{"compound": "non-crystalline In-Zn oxide of metal composition In:Zn = 1:5", "system": "O atom (bonded to 4 Zn; 2.07 Å from the defect) at interstitial H (charge +1; as a hydroxyl; nearest metals Zn at 2.4 Å, Zn at 2.5 Å, Zn at 2.5 Å, Zn at 2.6 Å and Zn at 2.6 Å)", "method": "r2SCAN", "remark": "not checked against measurements; a learned potential made the glass; includes a lasting rearrangement of the glass; without the cell's charged background, about 0.2 eV higher per unit of positive charge; with the core hole its sign may differ", "initial-state O 1s binding-energy shift (relative to its element's mean in the defect-free film) [eV]": -0.06, "initial-state O 1s binding-energy shift (relative to the same atom without the defect) [eV]": 0.13}
{"compound": "GaAlSb2", "space_group": "P-4m2", "system": "Ge on Sb's site, an ordered alloy", "method": "r2SCAN+rVV10 with HSE06 band edges", "remark": "this method missed its lab check", "highest stable charge [e]": 0.00, "lowest stable charge [e]": -1}